fluorinated α-Al2O3(0001) with 10.2 F/nm², ligand transfer F* + AlCl(CH3)2 → CH3* + AlFCl(CH3), which hands CH3 to a top Al atom (originally bonded to 2 O and 2 F; already with 1 CH3 in place of as many F), 1.37 nm² cell
functional: r²SCAN+rVV10
remark: the saddle may be that of another motion; the starting surface has a lower form
r(C-Al) at the TS, bond formed: 2.04 Å
r(Al-F) at the TS, bond formed: 1.75 Å
Al-C separation at the saddle point (bond broken in the reaction): 3.84 Å
lower bound on the imaginary frequency of the transition state: 36 cm-1